Simulation summary

r2SCAN+rVV10 predicts that antipolar orthorhombic (Pbca) Hf0.5Zr0.5O2 with Ba on 3.12% of the cation sites and compensating vacancies on 1.56% of the O sites (stress-free, one quasi-random Zr16Hf15BaO63 cell) has a CN_eff(Ba) of 7.2, a mean bond distance of Ba to its bonded neighbours of 2.617 Å, a CN_eff(Hf) of 6.7, a mean bond distance of Hf to its bonded neighbours of 2.129 Å, a CN_eff(Zr) of 6.7 and a mean bond distance of Zr to its bonded neighbours of 2.146 Å. transition-state theory on r2SCAN+rVV10 gives the reaction B-O + HF → B-F + H-O of one molecule with one B-O bond in borosilicate glass with four B to 15 Si (modelled as Si30B8O72) (at one 1.37 Å bond picked for a low transition state, with the attacked B bonded to 3 O, and the leaving O to 1 B and 1 Si at an angle of 124° to the bond) (remark: not checked against measurements; the glass is a bond-switching model; no tunnelling or back reaction) a log₁₀ A (pre-exponential factor A in s⁻¹, with zero-point correction, 25 °C) of 13.7, a log10 of the first-order rate constant in s⁻¹ at 400 °C for a molecule adjacent to the bond of 6.2, a reaction rate per bond at 400 °C in equilibrium with a gas reservoir at 1 bar (log10 of the value in s⁻¹) of 3.5, a log₁₀ A (pre-exponential factor A in s⁻¹, with zero-point correction, 400 °C) of 12.8, a log10 of the first-order rate constant in s⁻¹ at 900 °C for a molecule adjacent to the bond of 8.8 and a reaction rate per bond at 900 °C in equilibrium with a gas reservoir at 1 bar (log10 of the value in s⁻¹) of 4.4. PBEsol ΔSCF on r2SCAN+rVV10 geometries gives a surface O atom (bonded to Si, and to Hf of the adsorbate; 0.2 Å below the adsorbate-free surface's top heavy atom) beside the adsorbed product of the step O-H* + HfCp2Cl2 → O-Hf(C5H5)2Cl* + HCl on SiO2(101) (α-cristobalite, single SiOH: 4.9 nm⁻²) (adsorbed at an areal density of 0.61/nm²) (remark: its lab check passed, but had no case like this; the product may have lower forms) a BE(O 1s) relative to E_vac of the surface prior to adsorption (single-line experimental calibration) of 536.78 eV and an O 1s BE shift from the substrate signal of -1.16 eV. rev-vdW-DF2 gives pseudomorphic Al on Mg(0001) (remark: the same calculation in r2SCAN+rVV10 missed its lab check on wetting) a per-atom energy of deposited monolayer 1 relative to the unstrained bulk metal (negative if the film wets the substrate) of 0.36 eV, a per-atom energy of added monolayer 2 with the unstrained bulk metal as zero of 0.09 eV, a per-atom energy of added monolayer 3 with the unstrained bulk metal as zero of 0.08 eV, a Δγ = (EML/sub − E_sub − N E_bulk)/A of 0.65 J m-2, a first-layer binding energy per atom with respect to isolated gas-phase atoms (positive if bound) of 2.99 eV and an energy per atom to bury the first monolayer beneath the top substrate layer of -0.24 eV. hybrid DFT (HSE06) predicts that P_O in B1 magnesia (μ_tot(q = +2) = 1 μB, μ_tot(q = +1) = 2 μB) (remark: one charge is never the lowest (negative U); a lower electronic state was found; one vibration describes it poorly; such barriers missed their lab check, and real ones can be far lower) has an electron capture barrier Eb (classical, CCD, initial charge state q = +2) of 0.63 eV, a Marcus-theory energy barrier to electron capture, initial charge +2 of 0.50 eV, a classical activation energy for hole capture at charge +1, from the CC diagram of 0.00 eV and a Marcus barrier for hole capture in charge state +1 of 0.06 eV. scalar-relativistic CCSD(T) predicts that the Tc–Pb pair (neutral atoms, isolated) (lowest-lying state found, measured from the free-atom dissociation limit) (remark: not checked against measurements) has a pair interaction energy at an interatomic distance of 0.5 Å of 4005.7 eV, a pair interaction energy at an interatomic distance of 0.6 Å of 2219.8 eV, a pair interaction energy at an interatomic distance of 0.7 Å of 1291.8 eV, a pair interaction energy at an interatomic distance of 0.8 Å of 765.2 eV, a pair interaction energy at an interatomic distance of 0.9 Å of 467.2 eV and a pair interaction energy at an interatomic distance of 1 Å of 295.7 eV. hybrid DFT (HSE06) gives La_Hf in HZO in No. 7 (polar orthorhombic phase, Hf and Zr in alternate (001) planes, charge +2, spin 3/2, about C1 symmetry, nucleus: La with 8 O at 2.29 to 2.95 Å, part of the defect, 4.66 Å from the atom with the most spin) (remark: a lower, rearranged state exists; the defect's images may have set the spin's place; the isotropic part lacks core polarization) a lanthanum-139 principal hyperfine constant closest to zero of 28.5 MHz, an intermediate-magnitude principal value of the ¹³⁹La hyperfine tensor of 38.5 MHz and a largest-magnitude principal value of the ¹³⁹La hyperfine tensor of 73.7 MHz. RPBE//r2SCAN+rVV10 gives the reaction MoCp2H2 → MoH(C5H5)2* + H* (MoCp2H2 = bis(cyclopentadienyl)dihydridomolybdenum) on clean Cu(111) surface (0.88 nm² supercell) (remark: r2SCAN+rVV10 missed its lab check on barriers) a transition-state energy relative to the adsorbed state of 0.74 eV and a ΔE‡ relative to the separated reactants of 1.12 eV.